With HSE06 hybrid DFT, we obtain for the W-La pair (W_Hf–La_Zr) in ordered Hf0.5Zr0.5O2 (space group Pc, monoclinic) (polar orthorhombic phase, Hf and Zr in alternate (001) planes, charge -2, spin 3/2, about C1 symmetry, nucleus: Zr with 7 O at 2.05 to 2.22 Å, 3.48 Å from the atom with the most spin) (remark: hardly checked against measurements for such a metal; the isotropic part is numerically unsure by about 3 MHz; the isotropic part lacks core polarization) an A(⁹¹Zr) principal value (smallest in magnitude) of -4.31 MHz, an intermediate-magnitude principal value of the ⁹¹Zr hyperfine tensor of -4.72 MHz and a largest-magnitude principal value of the ⁹¹Zr hyperfine tensor of -5.49 MHz.
Calculations on a single Nb atom adsorbed on clean TaC(100) with r²SCAN+rVV10 yield a distance to the closest C atom at the transition state for the easiest surface hop of 1.98 Å, a vertical distance above the clean surface's outermost atom at the saddle of the minimum-barrier hop of 1.81 Å, a net atomic charge from Bader analysis at the saddle of the easiest hop of 0.51 e and an abs(μ_spin) on the adatom (Hirshfeld, easiest-hop saddle) of 0.00 μ_B.